Calculated properties

According to r²SCAN, the copper selenide CuSe₂ (No. 194) has an Im ε_inter at ħω = 3 eV of 7.5 and an Im ε_inter at ħω = 5 eV of 5.4.
At the r²SCAN level, CaGa2Al4 (Cmmm) shows an Im ε_inter at ħω = 3 eV of 20 and an Im ε_inter at ħω = 5 eV of 3.7.
According to r²SCAN, Mg5Pt (P-62m) has an Im ε_inter at ħω = 3 eV of 8.2 and an Im ε_inter at ħω = 5 eV of 3.0.
According to r²SCAN, the niobium nickel germanide NbNiGe (No. 139) has an Im ε_inter at ħω = 0.5 eV of 51, an Im ε_inter at ħω = 0.75 eV of 46, an Im ε_inter at ħω = 1 eV of 28, an Im ε_inter at ħω = 1.25 eV of 28, an Im ε_inter at ħω = 1.5 eV of 28 and an Im ε_inter at ħω = 2 eV of 24.
At the r²SCAN level, HfZr₉Zn₂ intermetallic (No. 123) shows an Im ε_inter at ħω = 3 eV of 14 and an Im ε_inter at ħω = 5 eV of 6.5.
At the r²SCAN+rVV10 level, the lanthanum zinc nitride La₆ZnN₂ (No. 139) shows an Im ε_inter at ħω = 3 eV of 6.4 and an Im ε_inter at ħω = 5 eV of 5.9.
At the r²SCAN level, the niobium arsenide NbAs (No. 63) shows an Im ε_inter at ħω = 0.5 eV of 73, an Im ε_inter at ħω = 0.75 eV of 40, an Im ε_inter at ħω = 1 eV of 32, an Im ε_inter at ħω = 1.25 eV of 30, an Im ε_inter at ħω = 1.5 eV of 24 and an Im ε_inter at ħω = 2 eV of 21.
At the r²SCAN level, Sc₆GaP₂Se₃ (No. 12) shows an Im ε_inter at ħω = 0.5 eV of 25, an Im ε_inter at ħω = 0.75 eV of 14, an Im ε_inter at ħω = 1 eV of 16, an Im ε_inter at ħω = 1.25 eV of 15, an Im ε_inter at ħω = 1.5 eV of 12 and an Im ε_inter at ħω = 2 eV of 9.0.